Computed values

[GGA-PBEsol] Re1 Se1 Te1 [R3m] (remark: doubtful: it includes the strain energy of another functional's geometry): formation enthalpy = 0.18 eV/atom
[GGA-PBE] WMoO6 [Cmmm]: formation enthalpy = -1.99 eV/atom
[PET-MAD-S 1.6 (machine-learned potential)] Ba2Ag2CSe [P-6m2]: formation enthalpy = -0.18 eV/atom
[GGA-PBE] C2 Cr1 Ti1 [P4/mmm] (remark: not the ground state): formation enthalpy = -0.34 eV/atom
[AM05] Ge2 Mo1 Nb2 Si4 [Cm] (remark: doubtful: it includes the strain energy of another functional's geometry): formation enthalpy = -0.51 eV/atom
[GGA-PBE] Nb1 O4 Ta1 [Cmmm] (remark: doubtful: it includes the strain energy of another functional's geometry): formation enthalpy = -2.60 eV/atom
[r²SCAN] Nb4 S3 Te5 [Pm] (remark: doubtful: it includes the strain energy of another functional's geometry): formation enthalpy = -0.75 eV/atom
[GGA-PBEsol] Au1 Sn1 [Pnma]: formation enthalpy = -0.20 eV/atom [experimental value: Au1 Sn1 (hexagonal, P63/mmc): formation enthalpy -30.5 kJ/mol (298 K)]
[GGA-PBEsol] Hg1 Se2 Te4 Zn5 [P3m1]: formation enthalpy = -0.40 eV/atom
[r²SCAN] copper iron diselenide (CuFeSe2) [R-3m], R-3m starting geometry (remark: doubtful: it includes the strain energy of another functional's geometry): formation enthalpy = -0.11 eV/atom
[LDA] Cd1 Pb4 Se5 [I4/mmm]: formation enthalpy = -0.55 eV/atom
[GGA-PBEsol] Al1 Ga1 S6 Sc2 [Cm]: formation enthalpy = -1.35 eV/atom
[PW91] As1 Au1 O2 [R-3m]: formation enthalpy = -0.47 eV/atom
[GGA-PBEsol] Ge1 Si1 Ti2 [C2/m]: formation enthalpy = -0.58 eV/atom
[LDA] Bi1 La2 O6 Ti1 [Fm-3m]: formation enthalpy = -2.75 eV/atom
[GGA-PBEsol] AgCu2Ga [F-43m]: formation enthalpy = 0.00 eV/atom
[GGA-PBE] nickel monosilicide (NiSi) [Pmmn]: formation enthalpy = -0.46 eV/atom [experimental value: NiSi (Pnma): formation enthalpy -85.772 kJ/mol]
[r²SCAN] Bi1 Sb1 W1 [Pmn21] (remark: doubtful: it includes the strain energy of another functional's geometry): formation enthalpy = 0.59 eV/atom
[GGA-PBEsol] chromic chloride (CrCl3), 2D sheet: formation enthalpy = -1.18 eV/atom
[GGA-PBE] Br5 Cl1 Ru2 [Amm2] (remark: doubtful: it includes the strain energy of another functional's geometry): formation enthalpy = -0.42 eV/atom
[GGA-PBEsol] chalcopyrite cadmium tin diphosphide [I-42d]: formation enthalpy = -0.09 eV/atom [experimental value: formation enthalpy -89.8 kJ/mol, or -0.233 eV/atom]
[PET-OMat-S (machine-learned potential)] Hg8 S1 Te7 [Pmmm]: formation enthalpy = 0.02 eV/atom
[r²SCAN] Cd2 Nb1 O6 Y1 [Fm-3m]: formation enthalpy = -2.13 eV/atom
[LDA] calcium titanium trioxide (CaTiO3) [P4mm] (remark: doubtful: it relaxed to a cell whose proportions differ from the given one's by over 8%): formation enthalpy = -3.47 eV/atom [experimental value: CaTiO3 (Pnma): formation enthalpy -1660.6 kJ/mol (298 K)]